{"compound": "calcium gallium telluride CaGa2Te4", "space_group": "P-42m, No. 111", "method": "DFT-r2SCAN", "calculated electronic band gap [eV]": 0.81}
{"compound": "magnesium zinc oxide Mg3ZnO4", "space_group": "I4/mmm, No. 139", "method": "DFT-PBEsol", "calculated electronic band gap [eV]": 2.47}
{"compound": "In5AlP4As2", "space_group": "P3m1", "system": "on the lattice of In5AlP4Sb2", "method": "v2-sregTM", "calculated electronic band gap [eV]": 0.22}
{"compound": "BeCdGeS2O2", "space_group": "C2, No. 5", "method": "DFT (LDA)", "calculated electronic band gap [eV]": 1.26}
{"compound": "In3AlAs4", "space_group": "P-43m", "method": "HISS", "calculated electronic band gap [eV]": 1.34}
{"compound": "rhombohedral Bi2Se3", "system": "[11-20] axis strained uniaxially by +2.4%", "method": "DFT-r2SCAN", "calculated electronic band gap [eV]": 0.52, "experiment": "unstrained Bi2Se3 (R-3m): band gap 0.3 eV (298 K)"}
{"compound": "cubic InP", "space_group": "F-43m, No. 216", "method": "SCAN0", "calculated electronic band gap [eV]": 2.26, "experiment": "band gap 1.35 eV (300 K)"}
{"compound": "calcium magnesium selenide CaMg5Se6", "space_group": "C2/m, No. 12", "system": "P = 4 GPa", "method": "DFT-PBEsol", "calculated electronic band gap [eV]": 2.23}
{"compound": "AgAl2O3I", "space_group": "Cm, No. 8", "method": "DFT (LDA)", "calculated electronic band gap [eV]": 0.00}
{"compound": "InAlPAs", "space_group": "Pmm2, No. 25", "system": "biaxially strained by +2% in the (001) plane", "method": "M06-SX", "calculated electronic band gap [eV]": 1.90}
{"compound": "YZrIn", "space_group": "P63/mmc", "method": "WC", "calculated electronic band gap [eV]": 0.00}
{"compound": "calcium ruthenium phosphide CaRu2P2", "space_group": "I4/mmm, No. 139", "system": "cell parameters taken from CaCo2P2", "method": "DFT-r2SCAN", "calculated electronic band gap [eV]": 0.00}
{"compound": "Rh2PtInB", "space_group": "P4/mmm", "method": "DFT-HSE06", "calculated electronic band gap [eV]": 0.00}
{"compound": "InGa3SbAs3", "space_group": "Amm2", "method": "DFT (LDA)", "calculated electronic band gap [eV]": 0.00}
{"compound": "tetragonal WO3", "space_group": "P4/ncc, No. 130", "system": "+3% [110] uniaxial strain, lateral dimensions fixed", "method": "DSH", "calculated electronic band gap [eV]": 2.57, "experiment": "unstrained WO3 (phase not stated): band gap 2.8 eV (indirect, approximate)"}
{"compound": "BaB2GeO6", "space_group": "R-3, No. 148", "method": "DD-RSH-CAM", "calculated electronic band gap [eV]": 8.52}